With r2SCAN+rVV10, we obtain for AlGaAs2(100) [P-4m2] [zincblende (110)] on AgInS2(110) [I-42d] (remark: not checked against measurements) a valence band offset Ev(film) − Ev(substrate) of 0.56 eV and a conduction band offset Ec(film) − Ec(substrate) of 1.14 eV. With HSE06 with spin–orbit coupling, we obtain for the junction between Ge and Si0.15625Ge0.75Sn0.09375, (001) orientation, at the in-plane lattice constant of Ge a conduction band offset Ec(second layer) − Ec(first layer) of 0.023 eV, a valence band offset Ev(first layer) − Ev(second layer) of -0.052 eV, a theoretical energy gap of the first layer of 0.716 eV and a theoretical energy gap of the second layer of 0.687 eV. With r2SCAN+rVV10, we obtain for P41212 SiO2(001) on Im-3m Ta(100) (remark: an idealized interface; this method failed its lab check) a relaxed-ion interfacial 1/C of -2.3 m²/F and an interface contribution to EOT (relaxed ions) of -0.8 Å. With r2SCAN with HSE06 band edges, we obtain for TiSb2/GaN(10-10) (remark: this method failed its lab check) an electron barrier height of 0.48 eV and a hole barrier height of 2.67 eV. With r2SCAN with HSE06 band edges, we obtain for NbRh/Si(111) (remark: this method failed its lab check) an electron barrier height of 0.52 eV and a hole barrier height of 0.60 eV. Calculations on TaSi2(10-11) [P6_422]/TiO2(100) [P4_2/mnm] with r2SCAN+rVV10 yield a shortest distance across the interface of 1.69 Å and an interface dipole (ID) of -0.91 eV. With r2SCAN+rVV10 with HSE06 band edges, we obtain for a TiTe2(0001) [P-3m1]/ZnS(111)A [F-43m] stack (remark: this method failed a lab check: a barrier's change between two metals on one substrate) an electron barrier height of 2.85 eV and a hole barrier height of 0.56 eV. Calculations on Pt(100) [Fm-3m]/SrBr2(001) [P4/n] with r2SCAN+rVV10 (remark: this method failed a lab check: work of separation) yield a work of separation W_sep of 0.94 J/m^2. With r²SCAN, we obtain for a largely disordered AuBa/a-ZrO2 stack, with 7 interfacial O atoms per nm² (remark: a learned potential made the glass; this method failed its lab check) an EWF of 4.301 eV. Calculations on SnO(001) [P4/nmm] on AlInAs2(001) [P-4m2] [zincblende (100)] with r2SCAN+rVV10 with HSE06 band edges yield a valence band offset Ev(film) − Ev(substrate) of 0.03 eV and a conduction band offset Ec(film) − Ec(substrate) of -1.13 eV. Calculations on K2PtS2(001) [Immm]/SiC(100) [F-43m] with r2SCAN+rVV10 yield a work of separation W_sep of 1.00 J/m^2 and a shortest distance across the interface of 2.78 Å. With r2SCAN with HSE06 band edges, we obtain for Ni3Sb/AlN(0001) (remark: this method failed its lab check) an electron barrier height of 2.40 eV and a hole barrier height of 3.21 eV. Calculations on P21/m TaS3(10-2) on Fm-3m LaTe(100) with r2SCAN+rVV10 yield a work of separation W_sep of 1.70 J/m^2, a shortest distance across the interface of 2.75 Å and a Φ(film) − Φ(substrate) of 1.98 eV. With r2SCAN+rVV10, we obtain for the Zr-terminated SrZrO3(010)–TiAl(101) interface a separation between the metal and substrate slabs of 2.00 Å. With r2SCAN+rVV10 with HSE06 band edges, we obtain for P63/mmc GaSe(0001) on Fm-3m BaTe(100) a valence band offset Ev(film) − Ev(substrate) of -0.74 eV and a conduction band offset Ec(film) − Ec(substrate) of -0.99 eV. Calculations on the junction between β-Al0.75In0.5Ga0.75O3 and β-In0.25Al0.75GaO3, (−201) orientation, at the in-plane lattice constant of β-Ga2O3 with a dielectric-dependent hybrid with spin–orbit coupling yield a conduction band offset Ec(second layer) − Ec(first layer) of 0.326 eV, a theoretical energy gap of the first layer of 4.969 eV and a theoretical energy gap of the second layer of 5.527 eV. Calculations on AlSb(110) [F-43m]/CaF2(110) [Fm-3m] with r2SCAN+rVV10 yield a work of separation W_sep of 0.57 J/m^2, a shortest distance across the interface of 1.76 Å and an interface dipole (ID) of 1.98 eV. With HSE06 with spin–orbit coupling, we obtain for the junction between Ga0.25In0.75Sb and InSb, (001) orientation, at the in-plane lattice constant of InSb (remark: a layer has next to no gap) a conduction band offset Ec(second layer) − Ec(first layer) of 0.101 eV, a valence band offset Ev(first layer) − Ev(second layer) of 0.063 eV, a theoretical energy gap of the first layer of -0.086 eV and a theoretical energy gap of the second layer of 0.077 eV. With r2SCAN with HSE06 band edges, we obtain for a crystalline HfTi/a-ZrO2 stack, with 2 interfacial O atoms per nm² (remark: a learned potential made the glass; doubtful) a hole barrier height of 4.295 eV. With r²SCAN, we obtain for As substituting for Si at the Er3Si5(11-21)/Si(001) interface (impurity sheet density 1.69×10¹⁴ cm⁻²) (remark: a lone dopant may differ; an idealized interface; this method failed its lab check) a dopant energy on the Si sublattice deep inside Er3Si5, relative to the primary interface site of 0.51 eV. With r2SCAN+rVV10, we obtain for the brookite-structured TiO2(110)–Fe(110) interface a separation between the metal and substrate slabs of 1.46 Å. Calculations on CaSe(100) [Fm-3m] on CdBr2(0001) [P6_3mc] [4H polytype] with r2SCAN+rVV10 with HSE06 band edges yield a valence band offset Ev(film) − Ev(substrate) of 3.00 eV and a conduction band offset Ec(film) − Ec(substrate) of 1.96 eV. With r2SCAN+rVV10, we obtain for MgAl2O4(100) [Fd-3m]/Al(100) [Fm-3m] (remark: an idealized interface; this method failed its lab check) a frozen-ion A/C of the interface of 1.7 m²/F and an excess equivalent oxide thickness Δteq at fixed ionic positions of 0.6 Å. With r2SCAN+rVV10, we obtain for P42/mnm IrO2(110) on P4/nmm ThOS(001) a shortest distance across the interface of 2.35 Å and an interface dipole (ID) of 0.21 eV. With r2SCAN+rVV10, we obtain for GaAsO4(01-12) [P3_121]/TiS3(001) [P2_1/m] a work of separation W_sep of 0.26 J/m^2, a shortest distance across the interface of 2.49 Å and an interface dipole (ID) of 1.30 eV. With r2SCAN+rVV10 with HSE06 band edges, we obtain for the Sr-terminated SrZrO3(010)–Cr(110) interface an electron barrier height of 1.35 eV. With r2SCAN+rVV10 with HSE06 band edges, we obtain for MgSe(100) [Fm-3m] on BaTiO3(11-20) [R3m] a valence band offset Ev(film) − Ev(substrate) of 2.85 eV and a conduction band offset Ec(film) − Ec(substrate) of 1.72 eV. Calculations on a Si channel with an a-B0.8Nb0.2O1.7 dielectric with r²SCAN (remark: a learned potential made the glass; this method failed its lab check) yield a density of the insulating layer of 2.167 g/cc and an electronic contribution to the insulator's dielectric constant of 2.391. Calculations on AuZn/SiGe(110) with r2SCAN with HSE06 band edges (remark: this method failed its lab check) yield an electron barrier height of 0.84 eV and a hole barrier height of 0.20 eV. Calculations on Cs2PtC2(11-20) [P-3m1]/InNbO4(010) [P2/c] with r2SCAN+rVV10 yield a work of separation W_sep of 0.97 J/m^2, a shortest distance across the interface of 2.64 Å and an interface dipole (ID) of -1.84 eV. Calculations on a crystalline HfNbN2/a-HfO2 stack, with 2 interfacial O atoms per nm² with r2SCAN with HSE06 band edges (remark: a learned potential made the glass; doubtful) yield a hole barrier height of 3.938 eV. Calculations on Hf(0001) [P6_3/mmc]/SrGa4O7(100) [C2/c] with r2SCAN+rVV10 yield a shortest distance across the interface of 2.08 Å and an interface dipole (ID) of -0.10 eV.